DFT results

crystal & space group & method & result \\
\hline
La2Co2Cu & Immm & r2SCAN meta-GGA & quadrupole coupling size (Co) 28.2 MHz; highest NQR line (Co) 5.90 MHz; field gradient Vzz (Cu) -7.82 ×10²¹ V/m²; field gradient's asymmetry (Cu) 0.10; quadrupole coupling size (Cu) 41.6 MHz; highest NQR line (Cu) 20.8 MHz \\
CaPd2Ga3 & P6/mmm & r2SCAN meta-GGA & quadrupole coupling size (Ga) 31.9 MHz; highest NQR line (Ga) 16.6 MHz \\
Sr2CaWO6 (strontium calcium tungsten oxide) & Pmmn & r2SCAN meta-GGA & quadrupole coupling size (Ca) 1.04 MHz; highest NQR line (Ca) 0.202 MHz; field gradient Vzz (W) 3.63 ×10²¹ V/m²; field gradient's asymmetry (W) 0.56 \\
intermetallic ZrIrPtCu & Pmmm & r2SCAN meta-GGA & quadrupole coupling size (Cu) 12.9 MHz; highest NQR line (Cu) 6.53 MHz \\
LuVF6 (lutetium vanadium fluoride) & C2/m & r2SCAN+U & quadrupole coupling size (V) 10.7 MHz; highest NQR line (V) 2.29 MHz \\
Sr2InRuO6 & P21/c & r2SCAN meta-GGA & quadrupole coupling size (In) 13.5 MHz; highest NQR line (In) 2.20 MHz; field gradient Vzz (Ru) -0.38 ×10²¹ V/m²; field gradient's asymmetry (Ru) 0.83; quadrupole coupling size (Ru) 4.27 MHz; highest NQR line (Ru) 1.16 MHz \\
C26H20N2O2S4 & P-1 & r2SCAN+rVV10 & quadrupole coupling size (N) 3.10 MHz; highest NQR line (N) 2.37 MHz \\
AgCdGaF6 (silver cadmium gallium fluoride) & P-31c & r2SCAN meta-GGA & quadrupole coupling size (Ga) 4.91 MHz; highest NQR line (Ga) 2.45 MHz; field gradient Vzz (F) -7.73 ×10²¹ V/m²; field gradient's asymmetry (F) 0.95 \\
Ba2SrPt4Sb3 & P-4m2 & r2SCAN+rVV10 & quadrupole coupling size (Sr) 69.1 MHz; highest NQR line (Sr) 11.5 MHz \\
CuMg14AlO16 (copper magnesium aluminum oxide) & Pmmm & r2SCAN meta-GGA & quadrupole coupling size (Al) 15.5 MHz; highest NQR line (Al) 4.41 MHz \\
intermetallic Ca2MnPt3 & R-3m & r2SCAN meta-GGA & quadrupole coupling size (Mn) 57.6 MHz; highest NQR line (Mn) 17.3 MHz \\
KNaCe2Se4 (potassium sodium cerium selenide) & P2/m & r2SCAN+rVV10 & quadrupole coupling size (Na) 0.431 MHz; highest NQR line (Na) 0.223 MHz \\
Na3ScAl2Se6 (sodium scandium aluminum selenide) & C2/m & r2SCAN meta-GGA & quadrupole coupling size (Al) 0.247 MHz; highest NQR line (Al) 0.071 MHz \\
TiMoRe & Cmcm & r2SCAN meta-GGA & quadrupole coupling size (Mo) 0.442 MHz; highest NQR line (Mo) 0.129 MHz; field gradient Vzz (Re) 4.67 ×10²¹ V/m²; field gradient's asymmetry (Re) 0.23; quadrupole coupling size (Re) 219 MHz; highest NQR line (Re) 65.1 MHz \\
SrPdSn & P21/c & r2SCAN meta-GGA & quadrupole coupling size (Pd) 184 MHz; highest NQR line (Pd) 53.3 MHz; field gradient Vzz (Sn) -14.1 ×10²¹ V/m²; field gradient's asymmetry (Sn) 0.96 \\
intermetallic CoIn2Sn & Cmcm & r2SCAN meta-GGA & quadrupole coupling size (In) 289 MHz; highest NQR line (In) 44.8 MHz; field gradient Vzz (Sn) 29.5 ×10²¹ V/m²; field gradient's asymmetry (Sn) 0.95 \\
SrIrO3 (strontium iridium oxide) & R-3c & r2SCAN meta-GGA & quadrupole coupling size (O) 8.23 MHz; highest NQR line (O) 2.47 MHz \\
GeSe5Sr4 & I4 & r2SCAN+rVV10 & quadrupole coupling size (Ge) 55.2 MHz; highest NQR line (Ge) 9.20 MHz \\
Ca2ZnP2 (calcium zinc phosphide) & P63/mmc & r2SCAN meta-GGA & quadrupole coupling size (Zn) 29.0 MHz; highest NQR line (Zn) 8.71 MHz \\
HfNiRhCu & Pmmm & r2SCAN meta-GGA & quadrupole coupling size (Cu) 15.6 MHz; highest NQR line (Cu) 8.76 MHz \\
Al2CoGaIr2Ti3 & Amm2 & r2SCAN meta-GGA & quadrupole coupling size (Ga) 22.7 MHz; highest NQR line (Ga) 11.4 MHz; field gradient Vzz (Al) 1.54 ×10²¹ V/m²; field gradient's asymmetry (Al) 0.24; quadrupole coupling size (Al) 5.46 MHz; highest NQR line (Al) 1.62 MHz \\
schiavinatoite (BNbO4) & - & r2SCAN meta-GGA & quadrupole coupling size (B) 0.070 MHz; highest NQR line (B) 0.035 MHz; field gradient Vzz (O) -6.40 ×10²¹ V/m²; field gradient's asymmetry (O) 0.89; quadrupole coupling size (O) 3.96 MHz; highest NQR line (O) 1.07 MHz \\
InLiP2Se6 & C2 & r2SCAN+rVV10 & quadrupole coupling size (In) 26.8 MHz; highest NQR line (In) 4.46 MHz; field gradient Vzz (P) -0.058 ×10²¹ V/m²; field gradient's asymmetry (P) 0.36 \\
CoCrTe4 (cobalt chromium telluride) & P2/m & r2SCAN+rVV10 & quadrupole coupling size (Cr) 1.32 MHz; highest NQR line (Cr) 0.661 MHz \\
LiNbO24P6Ti3 & R3 & r2SCAN meta-GGA & quadrupole coupling size (Nb) 4.42 MHz; highest NQR line (Nb) 0.737 MHz \\
intermetallic CaCuAl & P-62m & r2SCAN meta-GGA & quadrupole coupling size (Al) 0.971 MHz; highest NQR line (Al) 0.285 MHz \\
CuO12P3Th2 & C2/c & r2SCAN meta-GGA & quadrupole coupling size (Th) 2277 MHz; highest NQR line (Th) 674 MHz \\
LaMgRhGe2 (lanthanum magnesium rhodium germanide) & I-4m2 & r2SCAN meta-GGA & quadrupole coupling size (Mg) 0.895 MHz; highest NQR line (Mg) 0.268 MHz; field gradient Vzz (Rh) 0.42 ×10²¹ V/m²; field gradient's asymmetry (Rh) 0.00; field gradient Vzz (Ge) 7.71 ×10²¹ V/m²; field gradient's asymmetry (Ge) 0.78 \\
C5H10ClNO & P212121 & r2SCAN+rVV10 & quadrupole coupling size (N) 2.84 MHz; highest NQR line (N) 2.17 MHz; field gradient Vzz (Cl) 6.16 ×10²¹ V/m²; field gradient's asymmetry (Cl) 0.07; quadrupole coupling size (Cl) 12.2 MHz; highest NQR line (Cl) 6.09 MHz \\
AsSeTh & P4/nmm & r2SCAN meta-GGA & quadrupole coupling size (As) 152 MHz; highest NQR line (As) 75.9 MHz; field gradient Vzz (Se) -5.19 ×10²¹ V/m²; field gradient's asymmetry (Se) 0.00 \\
Al2FeIr2NiV2 & P-4m2 & r2SCAN meta-GGA & quadrupole coupling size (Al) 1.72 MHz; highest NQR line (Al) 0.499 MHz \\
CaCrFeLaO6 & Pc & r2SCAN+U & quadrupole coupling size (La) 43.1 MHz; highest NQR line (La) 8.63 MHz; field gradient Vzz (Fe) -2.72 ×10²¹ V/m²; field gradient's asymmetry (Fe) 0.51; field gradient Vzz (Cr) -8.55 ×10²¹ V/m²; field gradient's asymmetry (Cr) 0.07 \\